{"formula": "wurtzite aluminum nitride", "case": "interstitial hydrogen (H_i), charge +1, no free-carrier scattering, 1e20 defects/cm³, averaged over directions", "xc": "HSE06 (partly with r2SCAN force constants) + T-matrix and Boltzmann transport", "remark": "the same calculation in r2SCAN missed its lab check on dopants that give free carriers; the defect's scattering is probably a little low; rough, as an atom is too loosely held to be harmonic", "lattice thermal conductivity κL at 300 K with the defect modeled as a massless force-constant perturbation [W/m-K]": 134}
{"formula": "bare TiN(100)", "case": "reaction [C2H6N]* + Ru(C6H6)(chd) → [C2H6N]Ru(C6H6)* + chd (Ru(C6H6)(chd) = (benzene)(1,3-cyclohexadiene)ruthenium) at a full inhibitor layer of bis(dimethylamino)dimethylsilane (bound by SiMe2(NMe2)2 → SiC4H12N* + C2H6N*; 1.1 per nm²), 1.78 nm² cell", "xc": "r2SCAN+rVV10", "remark": "not checked against measurements; from a constrained structure, not a true saddle; its electronic state is in doubt; the true top may be higher", "transition-state energy relative to the adsorbed state [eV]": 2.70}
{"formula": "Hf2Si2O5N2 (amorphous)", "case": "reaction Si-O + HF → Si-F + H-O of one molecule with one Si-O bond, at one 1.59 Å bond picked as typical, with the attacked Si bonded to 2 O and 2 N, and the leaving O to 1 Si and 1 Hf at an angle of 171° to the bond", "xc": "PBE0-D3(BJ) on r2SCAN+rVV10 geometries", "remark": "a learned potential made the glass", "computed zone-center band gap of the bare supercell before adding the molecule [eV]": 4.85, "computed band gap Eg of the simulation cell (Γ point, pre-reactive complex) [eV]": 4.83}
{"formula": "diamond-cubic germanium", "sg": "Fd-3m", "case": "substitutional cobalt impurity (CoGe), in its lowest form at each charge", "xc": "HSE06", "remark": "it may have changed its form", "CTL (0/-1) from the valence band edge at -1% strain, [110] uniaxial loading, most favourable orientation [eV]": 0.015}
{"formula": "aqueous conversion of [V(NH3)(H2O)5]³⁺ (octahedral, triplet) to [V(NH3)(H2O)6]³⁺ (capped octahedral, triplet)", "case": "balanced by liquid water", "xc": "PBE0-D3(BJ)/SMD//B3LYP-D4 with no outer waters", "remark": "not checked against measurements", "standard Gibbs energy difference (products − reactants) at 25 °C [kJ mol⁻¹]": 37.0}
{"formula": "amorphous SiO2 with 4.1 OH per nm²", "case": "reaction O-H* + Mo(NtBu)2(NMe2)2 → O-Mo(NtBu)2(NMe2)* + HNMe2 (Mo(NtBu)2(NMe2)2 = bis(tert-butylimido)bis(dimethylamido)molybdenum) at a full inhibitor layer of trimethoxy(propyl)silane (bound by Si(nPr)(OMe)3 + H* → SiC5H13O2* + CH4O; 2.8 per nm²), less one molecule per cell,, 1.45 nm² cell, gas at 10 Pa", "xc": "transition-state theory on r2SCAN+rVV10", "remark": "not checked against measurements; one patch of a glass that a learned potential made; the slab has a lower form; with estimated vibrations", "Arrhenius parameter Ea for the rate constant from the adsorbed state at 250 °C [eV]": 0.79, "log10 of the forward prefactor in s⁻¹ at 250 °C, with the adsorbed state as the initial state": 9.9, "log k (base 10, k in s⁻¹) for the surface reaction from the adsorbed state at 250 °C": 2.4, "log10 kr (reverse reaction, kr in s⁻¹) at 250 °C": 7.1, "activation energy from the local Arrhenius slope for gaseous product desorption at 250 °C [eV]": 1.00, "log10 of the prefactor of desorption of the gaseous product in s⁻¹ at 250 °C": 19.6}
{"formula": "amorphous In-Ga-Zn oxide (In:Ga:Zn = 2:1:2)", "case": "O atom (bonded to 3 In and 1 Zn; 2.74 Å from the defect) at an O vacancy (charge 0; the missing O was bonded to 2 In and 2 Zn; nearest metals Zn at 1.6 Å, Zn at 1.7 Å, In at 1.9 Å, In at 2.6 Å and Ga at 3.4 Å)", "xc": "r2SCAN", "remark": "such values missed their lab check; a learned potential made the glass", "¹⁷O quadrupole coupling constant (C_Q) [MHz]": -1.79, "ηQ": 0.35}
{"formula": "gaseous Nb(OEt)4⁻", "case": "singlet, anion of: tetraethoxoniobium", "xc": "ωB97X-D3(BJ)", "Hirshfeld charge of the niobium atom [e]": 0.48, "least positive Hirshfeld charge on one ethoxo ligand [e]": -0.37, "most positive Hirshfeld charge on one ethoxo ligand [e]": -0.36}
{"formula": "gaseous InI3⁻", "case": "doublet, anion of: indium triiodide", "xc": "ωB97X-D3(BJ)", "ω_harm (mode 1 of 6, numbered by increasing wavenumber) [cm⁻¹]": 38, "ω_harm (mode 2 of 6, numbered by increasing wavenumber) [cm⁻¹]": 39, "ω_harm (mode 3 of 6, numbered by increasing wavenumber) [cm⁻¹]": 58, "ω_harm (mode 4 of 6, numbered by increasing wavenumber) [cm⁻¹]": 157, "ω_harm (mode 5 of 6, numbered by increasing wavenumber) [cm⁻¹]": 185, "ω_harm (mode 6 of 6, numbered by increasing wavenumber) [cm⁻¹]": 186}
{"formula": "amorphous Ga-Zn oxide (Ga:Zn = 1:5)", "case": "O atom (bonded to 1 Ga and 2 Zn; 2.64 Å from the defect) at interstitial H (charge -1; as H on metal; nearest metals Zn at 1.6 Å, Zn at 1.8 Å, Zn at 2.6 Å, Ga at 2.9 Å and Zn at 3.2 Å)", "xc": "LAK on r2SCAN geometries", "remark": "such values missed their lab check; a learned potential made the glass; usually not the lowest form at this charge", "¹⁷O quadrupole coupling constant (C_Q) [MHz]": 4.31}
{"formula": "clean (100)-oriented tungsten surface", "case": "one impact of a neutral 8 eV He atom, incident along the normal, on a line that passes 1.36 Å from W at the top and 1.23 Å from W 1.5 Å below the top, slab at 0 K", "xc": "r2SCAN molecular dynamics", "remark": "not checked against measurements; one trajectory, not a mean", "number of broken bonds remaining in the slab": 0.00}
{"formula": "isolated system of one neutral vanadium atom and one neutral lead atom", "case": "lowest electronic state found", "xc": "scalar-relativistic r2SCAN", "energy gap between the two lowest electronic configurations found at 1.1 Å [eV]": 0.03, "energy gap between the two lowest electronic configurations found at 1.2 Å [eV]": 0.11, "energy gap between the two lowest electronic configurations found at 1.3 Å [eV]": 0.47, "energy gap between the two lowest electronic configurations found at 1.4 Å [eV]": 0.72, "energy gap between the two lowest electronic configurations found at 1.5 Å [eV]": 0.93, "energy gap between the two lowest electronic configurations found at 1.6 Å [eV]": 0.58}
{"formula": "solid Co(C8H17N4)2 (C8H17N4 has SMILES CN(C)N=CC=N[N-]C(C)(C)C)", "case": "molecular crystal, space group P-1, 2 formula units per primitive cell", "xc": "rev-vdW-DF2", "D_calc [g/cm^3]": 1.316}
{"formula": "B_Sn in free-standing monolayer 1T-SnS2", "xc": "HSE06", "remark": "a lower bound, as the guest's own compounds aren't counted; not checked against measurements", "Sn-rich formation energy for charge state q = 0, with boron supplied from α-B [eV]": 2.25, "S-rich formation energy for charge state q = 0, with boron supplied from α-B [eV]": 0.90}
{"formula": "slab model of the orthorhombic Pca21 ZrO2 (100) surface (free-standing, 6 cation layers)", "case": "polar axis c, with 2 H2O taken up on each face per 26 Å² cell", "xc": "PBEsol on r2SCAN+rVV10 geometries", "remark": "not checked against measurements", "energy with respect to the bulk monoclinic (P21/c) phase and isolated H2O at 0 K [meV per cation]": 0.9, "E(parent bulk) − E(monoclinic P21/c bulk) [meV per cation]": 52.3}
{"formula": "diamond cubic silicon", "sg": "Fd-3m", "case": "substitutional iron impurity (FeSi), charge 0, spin 2, about Cs symmetry, nucleus: Fe with 4 Si at 2.39 to 2.44 Å, part of the defect and with the most spin", "xc": "r2SCAN on HSE06 geometries", "remark": "transition-metal guests' couplings missed their lab check; the orbital term is left out, and may be large", "⁵⁷Fe isotropic HFC constant [MHz]": -0.29, "⁵⁷Fe dipolar hyperfine parameter A_dip (A∥ = A_iso + 2A_dip) [MHz]": -1.17}
{"formula": "pristine β-Ga2O3(010)", "case": "surface Ga atom (bonded to 3 O, and to C of the adsorbate; 0.1 Å below the adsorbate-free surface's top heavy atom) beside reacted hexafluoroacetylacetone (enol) (split into C5HF6O2 (on Ga and O) and H (on O)), coverage 0.73 per nm²", "xc": "PBEsol ΔSCF on r2SCAN+rVV10 geometries", "remark": "its lab check passed, but had no case like this; the surface is metastable, as it has a lower form; other products may be lower", "Ga 2p3/2 binding energy shift relative to the substrate peak [eV]": 0.33}
{"formula": "gaseous V(CF3)Cl3", "case": "name: trichloro(trifluoromethyl)vanadium", "xc": "PBE0-D3(BJ)//ωB97X-D3(BJ)", "remark": "not checked against measurements", "VIE [eV]": 9.66, "adiabatic ionisation energy [eV]": 9.37, "vertical electron affinity (VEA) [eV]": 3.51, "adiabatic electron affinity (AEA) [eV]": 4.03, "negative-ion vertical detachment energy [eV]": 4.51}
{"formula": "In-Ga-Zn oxide (amorphous, 1:3:2 metal atomic ratio)", "case": "Zn atom (bonded to 3 O at 1.87 to 1.95 Å), defect-free, quenched sample 3", "xc": "HSE06 on r2SCAN geometries", "remark": "such values missed their lab check; a learned potential made the glass", "⁶⁷Zn C_Q [MHz]": 46.0}
{"formula": "[RuF(OH)3(H2O)2]⁻(aq)", "case": "octahedral, doublet", "xc": "ωB97M-V/SMD//B3LYP-D4 with no outer waters", "highest occupied MO energy [eV]": -7.805, "energy of the lowest unoccupied molecular orbital (which may be diffuse) [eV]": 0.722, "implicit solvation energy [kJ mol⁻¹]": -414.6, "magnitude of the dipole moment with the center of mass as origin [D]": 11.25}
{"formula": "c-boron nitride", "case": "nitrogen on the boron site (NB), in its lowest form at each charge", "xc": "DD-r2SCAN", "remark": "not checked against measurements", "isotropic elastic dipole in charge state +2 with the Fermi level at the VBM (positive for lattice expansion) [eV]": -0.3}
{"formula": "gas-phase reaction Rh(CO)3(NO) → Rh(CO)2(NO) + CO", "xc": "ωB97M(2)//PBE0-D3(BJ)", "remark": "not checked against measurements", "ΔH_diss(298 K) of the bond [kJ mol⁻¹]": 107.2}
{"formula": "gas-phase dissociation Mo(NtBu)2Cl2⁻ → Mo(NtBu)Cl2⁻ + NtBu", "xc": "ωB97M-V//ωB97X-D3(BJ)", "remark": "not checked against measurements; far from the other functionals; a ground state's spin is unsure", "E_diss at 0 K [eV]": 4.40}
{"formula": "InAl7N8", "sg": "Cm", "case": "Cr on Al's site, an ordered alloy, on the 4b site with 4 N neighbours at a mean 1.89 Å", "xc": "r2SCAN with HSE06 band edges", "remark": "a charge may not be stable; this method missed its lab check", "highest stable charge q [e]": 3}